Simulation summary

unsupported 8-cation-layer HfO2 (100) slab cleaved from the tetragonal P42/nmc phase, indexing cell: 3.6 × 3.6 × 5.2 Å, surface substitution: 3 O by 2 N, substitutions per face: 1 per 37 Å² cell
functional: HSE06 on r2SCAN+rVV10 geometries
remark: not checked against measurements; it may have no barrier to the lower form; only metastable; the k-mesh can miss a band edge
ionisation energy (mean of both faces): 6.21 eV
electron affinity (mean of both faces): 1.61 eV
calculated band gap (counting any surface states): 4.6 eV

a free-standing (101) film of 5 cation layers cut from tetragonal (P42/nmc) Hf0.5Zr0.5O2, indexed on a 3.6 × 3.6 × 5.2 Å cell, Hf and Zr in alternate planes, with 4 H2O taken up on each face per 45 Å² cell
functional: one-shot HSE06 on r2SCAN+rVV10 orbitals and geometries
remark: not checked against measurements; it may have no barrier to the lower form; sensitive to the arrangement of H; only metastable; the k-mesh can miss a band edge
ionisation energy (face with the higher vacuum level): 6.59 eV
ionisation energy (face with the lower vacuum level): 6.56 eV
electron affinity (face with the higher vacuum level): 1.01 eV
electron affinity (face with the lower vacuum level): 0.98 eV
calculated band gap (counting any surface states): 5.6 eV

a free-standing (011) film of 12 cation layers cut from polar orthorhombic (Pca21) ZrO2, polar axis c, with 3 H2O taken up on each face and 1 × (H⁺ taken off on the positive face and H⁺ added on the negative face) per 38 Å² cell
functional: one-shot HSE06 on r2SCAN+rVV10 orbitals and geometries
remark: this method missed its lab check; sensitive to the arrangement of H; the k-mesh can miss a band edge
ionisation energy (from the bulk band edge, polarization's positive face): 7.31 eV
ionisation energy (from the bulk band edge, polarization's negative face): 6.80 eV